C2 V1 Zr1 [P-6m2] by DFT-r2SCAN -> orientation-averaged ρλ product 18.02 10⁻¹⁶ Ω m², in-plane ρ0 × λ (⊥ c) 29.66 10⁻¹⁶ Ω m², c-axis resistivity scaling figure of merit (ρ0λ) 10.10 10⁻¹⁶ Ω m², VRH Poisson's ratio 0.335
Ge2 Mo1 Ti1 [P4mm] by DFT-PBEsol -> orientation-averaged ρλ product 11.85 10⁻¹⁶ Ω m², in-plane ρ0 × λ (⊥ c) 8.992 10⁻¹⁶ Ω m², c-axis resistivity scaling figure of merit (ρ0λ) 32.43 10⁻¹⁶ Ω m², VRH Poisson's ratio 0.268, polycrystalline P-wave velocity 6.042 km s⁻¹, polycrystalline transverse sound velocity 3.403 km s⁻¹
Ag1 Pd1 Sn2 [P-3m1] by DFT-PBEsol -> orientation-averaged ρλ product 11.26 10⁻¹⁶ Ω m², in-plane ρ0 × λ (⊥ c) 10.18 10⁻¹⁶ Ω m², c-axis resistivity scaling figure of merit (ρ0λ) 14.28 10⁻¹⁶ Ω m², VRH Poisson's ratio 0.382
Ta1 Ti1 W2 [P4/mmm] by DFT-PBEsol -> orientation-averaged ρλ product 4.681 10⁻¹⁶ Ω m², in-plane ρ0 × λ (⊥ c) 4.775 10⁻¹⁶ Ω m², c-axis resistivity scaling figure of merit (ρ0λ) 4.503 10⁻¹⁶ Ω m², VRH Poisson's ratio 0.370, polycrystalline P-wave velocity 4.568 km s⁻¹, polycrystalline transverse sound velocity 2.075 km s⁻¹
B1 C1 Zr2 [P-3m1] by DFT-r2SCAN -> orientation-averaged ρλ product 12.08 10⁻¹⁶ Ω m², in-plane ρ0 × λ (⊥ c) 16.16 10⁻¹⁶ Ω m², c-axis resistivity scaling figure of merit (ρ0λ) 8.023 10⁻¹⁶ Ω m², VRH Poisson's ratio 0.262, polycrystalline P-wave velocity 7.418 km s⁻¹, polycrystalline transverse sound velocity 4.214 km s⁻¹
C1 Hf1 N1 Zr1 [P3m1] by DFT-PBEsol -> orientation-averaged ρλ product 13.94 10⁻¹⁶ Ω m², in-plane ρ0 × λ (⊥ c) 21.78 10⁻¹⁶ Ω m², c-axis resistivity scaling figure of merit (ρ0λ) 8.104 10⁻¹⁶ Ω m², VRH Poisson's ratio 0.242, polycrystalline P-wave velocity 6.702 km s⁻¹, polycrystalline transverse sound velocity 3.911 km s⁻¹
1T-PdTe2, -4.5% uniaxial strain along [11-20], other dimensions held by DFT-r2SCAN (remark: doubtful) -> orientation-averaged ρλ product 12.87 10⁻¹⁶ Ω m²
Al1 C1 Nb1 P1 [P3m1] by DFT-PBEsol -> orientation-averaged ρλ product 15.73 10⁻¹⁶ Ω m², in-plane ρ0 × λ (⊥ c) 20.86 10⁻¹⁶ Ω m², c-axis resistivity scaling figure of merit (ρ0λ) 10.54 10⁻¹⁶ Ω m², VRH Poisson's ratio 0.343, polycrystalline P-wave velocity 6.896 km s⁻¹, polycrystalline transverse sound velocity 3.368 km s⁻¹
C1 Hf1 N1 Nb1 [P3m1] by DFT-PBEsol -> orientation-averaged ρλ product 25.18 10⁻¹⁶ Ω m², in-plane ρ0 × λ (⊥ c) 36.96 10⁻¹⁶ Ω m², c-axis resistivity scaling figure of merit (ρ0λ) 15.37 10⁻¹⁶ Ω m², VRH Poisson's ratio 0.260, polycrystalline P-wave velocity 6.820 km s⁻¹, polycrystalline transverse sound velocity 3.882 km s⁻¹
N2 Ta1 Zr1 [P-6m2] by DFT-r2SCAN -> orientation-averaged ρλ product 13.05 10⁻¹⁶ Ω m², in-plane ρ0 × λ (⊥ c) 19.68 10⁻¹⁶ Ω m², c-axis resistivity scaling figure of merit (ρ0λ) 7.799 10⁻¹⁶ Ω m², VRH Poisson's ratio 0.259, polycrystalline P-wave velocity 6.952 km s⁻¹, polycrystalline transverse sound velocity 3.966 km s⁻¹
Hf1 Mo1 N2 [P-6m2] by DFT-PBEsol -> orientation-averaged ρλ product 9.112 10⁻¹⁶ Ω m², in-plane ρ0 × λ (⊥ c) 8.317 10⁻¹⁶ Ω m², c-axis resistivity scaling figure of merit (ρ0λ) 11.27 10⁻¹⁶ Ω m², VRH Poisson's ratio 0.314, polycrystalline P-wave velocity 6.414 km s⁻¹, polycrystalline transverse sound velocity 3.342 km s⁻¹
C1 N1 Ta1 Ti1 [P4/mmm] by DFT-PBEsol -> orientation-averaged ρλ product 7.087 10⁻¹⁶ Ω m², in-plane ρ0 × λ (⊥ c) 7.168 10⁻¹⁶ Ω m², c-axis resistivity scaling figure of merit (ρ0λ) 6.930 10⁻¹⁶ Ω m², VRH Poisson's ratio 0.236, polycrystalline P-wave velocity 7.561 km s⁻¹, polycrystalline transverse sound velocity 4.442 km s⁻¹
Ag1 Al2 Ti1 [I-4m2] by DFT-r2SCAN -> orientation-averaged ρλ product 9.585 10⁻¹⁶ Ω m², in-plane ρ0 × λ (⊥ c) 11.48 10⁻¹⁶ Ω m², c-axis resistivity scaling figure of merit (ρ0λ) 7.203 10⁻¹⁶ Ω m², VRH Poisson's ratio 0.291, polycrystalline P-wave velocity 5.893 km s⁻¹, polycrystalline transverse sound velocity 3.199 km s⁻¹
As1 Nb1 [P6_3/mmc] by DFT-r2SCAN -> orientation-averaged ρλ product 24.74 10⁻¹⁶ Ω m², in-plane ρ0 × λ (⊥ c) 24.87 10⁻¹⁶ Ω m², c-axis resistivity scaling figure of merit (ρ0λ) 24.48 10⁻¹⁶ Ω m², VRH Poisson's ratio 0.326, polycrystalline P-wave velocity 5.524 km s⁻¹, polycrystalline transverse sound velocity 2.808 km s⁻¹
Nb1 Si2 Zr1 [R-3m] by DFT-PBEsol -> orientation-averaged ρλ product 15.05 10⁻¹⁶ Ω m², in-plane ρ0 × λ (⊥ c) 13.29 10⁻¹⁶ Ω m², c-axis resistivity scaling figure of merit (ρ0λ) 20.46 10⁻¹⁶ Ω m², VRH Poisson's ratio 0.319, polycrystalline P-wave velocity 6.196 km s⁻¹, polycrystalline transverse sound velocity 3.195 km s⁻¹
Ag1 Cu1 Ir1 Ru1 [P3m1] by DFT-r2SCAN -> orientation-averaged ρλ product 7.303 10⁻¹⁶ Ω m², in-plane ρ0 × λ (⊥ c) 5.894 10⁻¹⁶ Ω m², c-axis resistivity scaling figure of merit (ρ0λ) 14.00 10⁻¹⁶ Ω m², VRH Poisson's ratio 0.323, polycrystalline P-wave velocity 4.823 km s⁻¹, polycrystalline transverse sound velocity 2.466 km s⁻¹